First-principles data

Crystal & Symmetry & System & Theory & Remark & Result \\
\hline
BaSrSn2S6 & Amm2 & - & DFT-PBEsol & - & average volume per atom 23.2 A^3/atom \\
Sr2AlVO6 & Fm-3m & - & DFT-PBEsol & - & static dielectric constant 41.0 \\
Cu2ZnSiS2Te2 & C2 & - & PET-OMat-S (machine-learned potential) & - & formation energy -0.33 eV per atom \\
MgCdO2 & R-3m & +0.8% (0001) biaxial strain & PET-OMAD-S (machine-learned potential) & - & ΔE vs. the undeformed cell 1.174 meV atom⁻¹; mean in-plane normal stress in the tension-positive convention 2.056 GPa \\
Ba2AuP & Fm-3m & - & DFT (LDA) & - & electron band mass 0.11 m_0 \\
Sc3AlN4 & Pm-3m & +1.5% (001) biaxial strain & PET-OMat-S (machine-learned potential) & - & average volume per atom 11.2 A^3/atom \\
SrCaMgN6C6O6 & R3 & - & MACE-MPA-0 (machine-learned potential) & - & Hill-averaged shear modulus GH 34.82 GPa; E_Hill 90.70 GPa; maximum zone-centre vibrational frequency of the computational cell 1498 cm-1; ν_VRH 0.302 \\
WIrTiAl & F-43m & - & MS2 & - & formation energy -0.23 eV per atom \\
Sc2S2Te & Immm & - & hybrid DFT (HSE06) & - & computed direct band gap 2.188 eV \\
TiMnTe4 & P-3m1 & under +2.25% shear between [11-20] and [0001] & DFT (LDA) & - & magnetic moment per atom 0.38 μB/atom \\
W3MoS2Se6 & P3m1 & +0.75% biaxial strain in the (0001) plane & HISS & - & computed direct band gap 0.949 eV \\
WNi & Cmcm & - & hybrid DFT (HSE06) & doubtful & mean magnitude of the group velocity on the Fermi surface 4.708 10⁵ m/s \\